DFT results

Al on Si's site near the interface of pseudomorphic Si0.75Ge0.25 on Si(001), 2.1 Å into the Si0.75Ge0.25 from interface 1, at a site bonded to 4 Si, Fermi level at the VBM of Si0.75Ge0.25, against fcc Al and Si | HISS (remark: one site in one model; a hybrid's energy for a metal is a doubtful reference; not checked against measurements) | formation energy (charge -1): 1.22 eV
SiCl3 adsorbed on Si-terminated PtSi(011) (axes b < a < c) precovered with 5.1 Cl per nm², slab cell with a surface area of 1.58 nm² | optB88-vdW//rev-vdW-DF2 (remark: the same calculation in rev-vdW-DF2 missed its lab check on clean surfaces; the surface itself rearranges; the layer rearranges into a higher form than its reference, and a lower one may exist) | formation energy (against HCl(g), SiH4(g) and H2(g)): -2.31 eV | change in adsorption energy from the clean surface (positive if weaker): 1.33 eV
interstitial O at the interfaces of SiO2 with both polar surfaces of 4H-SiC, 3.1 Å into the amorphous SiO2 from interface 1, the Si face, (0001), of 4H-SiC against SiO2, bonded to 1 O + 1 Si at charge 0, bonded to 2 Si at charge -2, Fermi level at the VBM of 4H-SiC, against O2 molecules | HSE06 (remark: one site in one model; not checked against measurements) | formation energy (charge 0): 1.92 eV | formation energy (charge -1): 3.57 eV | formation energy (charge -2): 4.72 eV
Cp adsorbed on Al/Cu-terminated η2-CuAl(001) (axes b < c < a) | r²SCAN+rVV10//rev-vdW-DF2 (remark: the same calculation in rev-vdW-DF2 missed its lab check) | formation energy (against CH4(g) and H2(g)): 5.51 eV
O_i near the a-Al2O3/a-SiO2 interface, 5.5 Å inside a-Al2O3 from interface 2, coordinated by 1 O (q = +2) or 2 Al (q = -2), EF = EV of a-Al2O3, O2 molecule reference | HISS (remark: one site in one model; not converged with the cell's size; an unsure charge correction; not checked against measurements) | formation energy (charge +2): -2.78 eV
O vacancy near the HfO2/In-terminated InP(001) interface, 2.1 Å into the amorphous HfO2 from interface 1, the upper cation-terminated (001) face of InP against HfO2, at a site bonded to 3 Hf, Fermi level at the VBM of InP, against O2 molecules | HSE06 (remark: one site in one model; not checked against measurements) | formation energy (charge +1): 3.28 eV
atomic H adsorbed on Al-terminated γ-TiAl(110) precovered with 21.2 F per nm², slab cell with a surface area of 1.37 nm² | RPBE//rev-vdW-DF2 (remark: the same calculation in rev-vdW-DF2 missed its lab check on clean surfaces; the surface itself rearranges; the layer rearranges into a lower form than its reference; an adsorbed state may be short-lived; may include a further rebuilding of the surface; the layer is metastable) | formation energy (against H2(g)): 0.27 eV | change in adsorption energy from the clean surface (positive if weaker): 0.68 eV
molecular O2 interstitial defect in amorphous InGaO (In/Ga = 1/5), mean for sites next to voids, Fermi energy at the conduction band edge, with respect to gaseous O2 | HSE06 (relaxed in HSE06) (remark: a learned potential made the glass; not checked against measurements, and a related check on crystals missed; without dispersion) | formation energy (charge 0): 1.06 eV | formation energy (charge -1): -0.03 eV | formation energy (charge -2): -0.77 eV
adsorbed Al(C2H5)3I on θ-CuAl2(101) with mixed Al/Cu termination | rev-vdW-DF2 (remark: this method missed its lab check) | formation energy (against Al(s), CH4(g), HI(g) and H2(g)): 1.91 eV
RuHF4 adsorbed on RuAl(110) exposing both Al and Ru atoms | optB88-vdW//rev-vdW-DF2 (remark: the same calculation in rev-vdW-DF2 missed its lab check) | formation energy (against Ru(s), HF(g) and H2(g)): -1.49 eV
CH2 adsorbed on Ru(0001) with a precoverage of 2.9 CH2CHCH2 nm⁻², slab cell with a surface area of 1.02 nm² | r²SCAN+rVV10//rev-vdW-DF2 (remark: the same calculation in rev-vdW-DF2 missed its lab check on clean surfaces) | formation energy (against CH4(g) and H2(g)): 0.45 eV | change in adsorption energy from the clean surface (positive if weaker): 0.08 eV
SiI2OC(CH3)(CHC(CH3)(O)) adsorbed on Co/Si-terminated CoSi2(110) | rev-vdW-DF2 (remark: this method missed its lab check) | formation energy (against CH4(g), H2O(g), SiH4(g), HI(g) and H2(g)): 0.76 eV
oxygen vacancy near the a-HfO2/a-Al2O3 interface, 1.9 Å from interface 1 on the amorphous HfO2 side, bonded to 3 Hf atoms, EF at the valence-band top of amorphous HfO2, relative to molecular O2 | r2SCAN (remark: one site in one model; not checked against measurements) | formation energy (charge +1): 3.52 eV | formation energy (charge 0): 6.76 eV | formation energy (charge -1): 10.27 eV | formation energy (charge -2): 14.01 eV
Ga vacancy (V_Ga) near the heterojunction of pseudomorphic Al0.5Ga0.5N with GaN(0001), 4.2 Å into the GaN from interface 2, the N face, (000-1), of GaN against Al0.5Ga0.5N, at a site bonded to 4 N, Fermi level at the VBM of GaN, against α-Ga | r2SCAN (remark: one site in one model; a broken-symmetry spin state; not checked against measurements) | formation energy (charge +1): 7.40 eV
atomic H adsorbed on Si-terminated NbSi2(10-12) precovered with 7.8 CH3 per nm², 1.53 nm² cell | optB88-vdW//rev-vdW-DF2 (remark: the same calculation in rev-vdW-DF2 missed its lab check on clean surfaces; the surface itself rearranges; may include a further rebuilding of the surface) | formation energy (against H2(g)): -0.50 eV | change in adsorption energy from the clean surface (positive if weaker): -0.08 eV
N vacancy close to the GaN(0001)/Al2SiO5 interface, 3.5 Å into the GaN from interface 2, the N face, (000-1), of GaN against Al2SiO5, at a site bonded to 4 Ga, Fermi level at the VBM of GaN, against N2 molecules | HSE06 (remark: one site in one model; not checked against measurements) | formation energy (charge +1): 0.51 eV | formation energy (charge 0): 3.92 eV | formation energy (charge -1): 7.03 eV
CHCHCC adsorbed on Ti5Si3(0001) exposing both Si and Ti atoms | RPBE//rev-vdW-DF2 (remark: the same calculation in rev-vdW-DF2 missed its lab check; the program warned about an electronic state) | formation energy (against CH4(g) and H2(g)): 5.14 eV
cyclo[C(CH2)CCCHCH] on the Al-terminated D0₂₃-ZrAl3 (110) facet | r²SCAN+rVV10//rev-vdW-DF2 (remark: the same calculation in rev-vdW-DF2 missed its lab check) | formation energy (against CH4(g) and H2(g)): 7.52 eV
Ti(CH2)(CH3) adsorbed on Si/Ti-terminated C54-TiSi2(131) (axes a < b < c) | RPBE//rev-vdW-DF2 (remark: the same calculation in rev-vdW-DF2 missed its lab check) | formation energy (against Ti(s), CH4(g) and H2(g)): 0.79 eV
CH2CH2OH* on Cl-precovered Ir(111), 7.8 Cl nm⁻², slab cell with a surface area of 1.03 nm² | r²SCAN+rVV10//rev-vdW-DF2 (remark: the same calculation in rev-vdW-DF2 missed its lab check on clean surfaces; the layer rearranges into a higher form than its reference, and a lower one may exist; the search may have missed a lower arrangement of the layer) | formation energy (against CH4(g), H2O(g) and H2(g)): 2.13 eV | change in adsorption energy from the clean surface (positive if weaker): 1.02 eV
oxygen interstitial in low-density a-InGaZnO4 with a density of 4.75 g cm⁻³, at a site where it rests at charge 0 as a peroxide ion, with O bonded to Ga at 1.90 Å, In at 2.28 Å, and O bonded to Zn at 2.15 Å, In at 2.25 Å, In at 2.26 Å, Fermi level at the conduction band minimum, against ½O2 | DD-PBE0 (remark: a learned potential made the glass; not checked against measurements, and a related check on crystals missed; one site in one model; includes a lasting rearrangement of the glass) | formation energy (charge -2): -2.97 eV
an O vacancy near the interface of HfSiO4 on Si(001), 5.6 Å into the amorphous HfSiO4 from interface 1, the upper (001) face of Si against HfSiO4, at a site bonded to 1 Hf + 1 Si, Fermi level at the VBM of Si, against O2 molecules | HSE06 (remark: one site in one model; not converged with the cell's size; a lower structure may be missing; not checked against measurements) | formation energy (charge +2): 5.90 eV
gallium on the aluminum site near the Al2O3/GaN(0001) interface, 1.1 Å into the amorphous Al2O3 from interface 2, the N face, (000-1), of GaN against Al2O3, at a site bonded to 1 N + 4 O, Fermi level at the VBM of GaN, against α-Ga and fcc Al | r2SCAN (remark: one site in one model; not checked against measurements) | formation energy (charge +1): 3.23 eV | formation energy (charge 0): 2.70 eV
interstitial oxygen in amorphous indium zinc oxide (In:Zn = 1:3), site where it relaxes to a peroxide ion at charge 0, O bonded to Zn (1.98, 2.04, 2.42 Å) and its partner O to Zn (1.98, 2.04 Å), EF at the conduction band bottom, against ½O2 | DD-PBE0 (remark: a learned potential made the glass; not checked against measurements, and a related check on crystals missed; a single hole may be bound too weakly; one site in one model; includes a lasting rearrangement of the glass) | formation energy (charge -1): 0.33 eV
C interstitial near the Al2O3/4H-SiC(0001) interface, 0.5 Å into the amorphous Al2O3 from interface 2, the C face, (000-1), of 4H-SiC against Al2O3, bonded to 1 C + 3 Si at charge +2, bonded to 2 Al + 1 C + 1 Si at charge -4, Fermi level at the VBM of 4H-SiC, against graphite | r2SCAN (remark: one site in one model; includes a wider rearrangement of the stack; involves a charge that breaks a bond of the interface's own; not converged with the cell's size; not checked against measurements) | formation energy (charge -1): 3.28 eV | formation energy (charge -2): 3.81 eV | formation energy (charge -3): 6.19 eV
silicon vacancy close to the Si(001)/Si3N4 interface, Si side of interface 1, depth 3.8 Å, site with 4 Si neighbors, EF = E_VBM of Si, Si reference | HSE06 (remark: one site in one model; includes a wider rearrangement of the stack; not checked against measurements) | formation energy (charge +2): 2.77 eV
NH2* on ScSi(010) (Sc/Si termination, cell with c < a < b) | RPBE//rev-vdW-DF2 (remark: the same calculation in rev-vdW-DF2 missed its lab check) | formation energy (against NH3(g) and H2(g)): -1.01 eV
a Si vacancy near the interface of Si4O5N2 on Si(001), 1.0 Å into the Si from interface 1, at a site bonded to 1 O + 3 Si, Fermi level at the VBM of Si, against Si | HSE06 (remark: one site in one model; a nearby site is lower; a lower state of another sort isn't counted; not converged with the cell's size; not checked against measurements) | formation energy (charge -2): 5.89 eV
near-interfacial H_i defect in the a-SiO2/single-layer MoS2 heterostructure, 5.1 Å into the amorphous SiO2 from interface 2, bonded to 1 O at charge +1, bonded to 1 Si at charge -1, Fermi level at the VBM of monolayer MoS2, against H2 molecules | r²SCAN+rVV10 (remark: one site in one model; not checked against measurements) | formation energy (charge 0): 2.19 eV
CHCN adsorbed on Al-terminated NiAl(100) | RPBE//rev-vdW-DF2 (remark: the same calculation in rev-vdW-DF2 missed its lab check) | formation energy (against CH4(g), NH3(g) and H2(g)): 2.81 eV
O_i near the a-Al2O3/a-InGaZnO4 interface, 4.1 Å into the amorphous InGaZnO4 from interface 2, bonded to 1 Ga + 1 O + 1 Zn at charge 0, bonded to 1 Al + 2 In + 1 Zn at charge -2, Fermi level at the VBM of amorphous InGaZnO4, against O2 molecules | HSE06 (remark: one site in one model; includes a wider rearrangement of the stack; not converged with the cell's size; its depth differs with its charge; not checked against measurements) | formation energy (charge -2): 3.97 eV
single water molecule incorporated molecularly or as two hydroxyl groups in amorphous indium gallium zinc oxide (In:Ga:Zn = 2:1:2), at a site beside a void where it rests at charge 0 as two hydroxyls, with O bonded to Ga at 1.85 Å, Zn at 1.97 Å, and O bonded to Zn at 2.01 Å, In at 2.13 Å, Fermi level at the conduction band minimum, against water vapour | DD-PBE0 (remark: a learned potential made the glass; not checked against measurements, and a related check on crystals missed; without dispersion; one site in one model) | formation energy (charge 0): -0.84 eV